At the LDA level, a neutral vacant Cl site (site 1 of 2) in Na2LiIrCl6 (R3, No. 146) (40-atom cell, chemical potentials of the pure elements) (remark: doubtful: it includes the strain energy of another functional's geometry) shows a defect formation enthalpy ΔHf of 3.45 eV.
According to r2SCAN+SOC, a neutral vacant Nb site (11-fold site) in Nb5Ga2Sb (I4/mcm, No. 140) (32-atom cell, chemical potentials of the pure elements) (remark: doubtful: it includes the strain energy of another functional's geometry) has a defect formation enthalpy ΔHf of 2.83 eV.
At the MS1 level, a neutral vacant Ti site (next to 2 C and 1 N) in Ti8C3N2 (C2/m, No. 12) (26-atom cell, chemical potentials of the pure elements) (remark: doubtful: it includes the strain energy of another functional's geometry) shows a defect formation enthalpy ΔHf of 3.87 eV.
At the PBEsol level, a neutral Ga-on-In antisite (2-fold site) in In2Ga6N7Sb (Pm) (32-atom cell, from the pure elements) shows a defect formation enthalpy ΔHf of -0.25 eV.
At the r2SCAN level, a neutral Hg-on-Cd antisite (site 1 of 3) in MgCd3Hg4Te8 (Pmm2) (32-atom cell, from the pure elements) shows a defect formation enthalpy ΔHf of 0.76 eV.
According to SCAN, a neutral vacant O site (next to 3 Si) in ZrSi3O8 (Cmmm, No. 65) (24-atom cell, chemical potentials of the pure elements) (remark: doubtful: it includes the strain energy of another functional's geometry) has a defect formation enthalpy ΔHf of 6.54 eV.
At the PBEsol level, the neutral H interstitial in ordered Cd0.2Zn0.8S (Cm, No. 8) (30-atom cell, chemical potentials of the pure elements) shows a defect formation enthalpy ΔHf of 2.19 eV.
According to TM, a neutral vacant Sb site (next to 1 Al, 1 Ga and 2 In) in In3GaAl2Sb6 (P2, No. 3) (24-atom cell, chemical potentials of the pure elements) (remark: doubtful: it includes the strain energy of another functional's geometry) has a defect formation enthalpy ΔHf of 2.46 eV.
At the PET-OMat-S (machine-learned potential) level, a neutral vacant Ge site (next to 1 Ge, 1 Si and 2 Sn) in SnGe5Si8 (Cm, No. 8) (42-atom cell, chemical potentials of the pure elements) shows a defect formation enthalpy ΔHf of 1.50 eV.
According to HSE06, a neutral Zn vacancy in Pd6ZnBi (P4/mmm) (32-atom cell, from the pure elements) (remark: doubtful: it includes the strain energy of another functional's geometry) has a defect formation enthalpy ΔHf of 3.11 eV.
At the r2SCAN+SOC level, a neutral native La interstitial in La2Co2Si (R-3m, No. 166) (35-atom cell, chemical potentials of the pure elements) (remark: doubtful: it includes the strain energy of another functional's geometry) shows a defect formation enthalpy ΔHf of 1.02 eV.
According to r2SCAN, a neutral vacant Cl site in Pd2OCl2 (I41/amd, No. 141) (30-atom cell, chemical potentials of the pure elements) has a defect formation enthalpy ΔHf of 2.63 eV.